Calculated properties

A neutral Sn monovacancy (VSn) in O3SnSr in R-3 (Sn-rich) was studied in r2SCAN, where its defect formation energy equals 10.49 eV.